orthorhombic SnO in Pmn2₁ was studied in PBEsol0, where its calculated band gap equals 2.7 eV. As measured, SnO (P4/nmm) has a band gap of 0.7 eV (indirect, optical absorption).
Within PW91, tetragonal LiScNb₂O₆ in P4/mmm is found to have a calculated band gap of 0.0 eV.
cubic Na₃NbSe₄ in I4̄3m was studied in GW (G0W0@PBEsol), where its calculated band gap equals 2.4 eV.
cubic Fe₇Ni in Im3̄m (+0.8% biaxial strain in the (111) plane) was studied in PBE, where its calculated band gap equals 0.0 eV.
rhombohedral NaLiTa₂O₆ in R32 was studied in HSE06, where its calculated band gap equals 4.4 eV.
Within GW (G0W0@PBE), PbSiC2 in P3m1 (-0.5% biaxial strain in the (10-10) plane) is found to have a calculated band gap of 1.2 eV.
Within HSE06@PBE, phenacite-type Ge₃N₄ (+3% biaxial strain in the (0001) plane) is found to have a calculated band gap of 2.8 eV.
Within HSE06@PBE, orthorhombic KSbO₃ in Pnma (+2.4% biaxial strain in the (100) plane, other dimensions held) (remark: doubtful: a single step from semilocal orbitals may not be sound here) is found to have a calculated band gap of 0.4 eV.